First-principles data

We ran DFT-PBE on Ti2BS (P63/mmc) (no spin) and found that its density is 4.32 g/cm³, its cohesive energy is 6.07 eV/atom and its states at Fermi level is 0.58 per eV per atom. We ran DFT-r2SCAN on TaRu2 (Immm, No. 71) and found that its formation energy is -0.05 eV per atom. When chalcopyrite AgAlS2 (I-42d) is calculated with DFT-r2SCAN, the net magnetic moment is 0.00 μB per atom. We ran r²SCAN+U on Cr2F9 (P1, No. 1) (remark: the magnetic order is undecided) and found that its largest atomic moment is 1.24 μB, its magnetisation is 0.26 T, its size of the spin polarisation at Fermi level is 100 % and its lead of parallel spins over the best other order is 3 meV per magnetic atom. We ran DFT-PBE on LiUCoIr5 (P4/mmm, No. 123) and found that its volume is 14.6 Å³ per atom. We ran DFT-r2SCAN on HgZnSiTe4 (I-4, No. 82) and found that its volume is 31.4 Å³ per atom. We ran DFT-r2SCAN on ThO2 (P4/nmm) and found that its net magnetic moment is 0.00 μB per atom. We ran DFT-PBEsol on LaY2Co2 (C2/m, No. 12) and found that its volume is 21.9 Å³ per atom.